First-principles data

Y2ZnFe3 in R-3m by rVV10 => formation energy -0.10 eV atom⁻¹
Lu2IClBr4 in P1, on the lattice of In2IClBr4 by HSE06+D3(BJ) => lowest optical phonon frequency at Γ (imaginary shown as negative) 44.54 cm^-1
BaSrBeAs2 in Cmc21, No. 36 by PET-OMAD-S (machine-learned potential) => bulk modulus B_0 39 GPa
Ga3AlP2As2 in R3m, +2% biaxial strain in the (11-20) plane by DFT-HSE06 => computed direct band gap 1.694 eV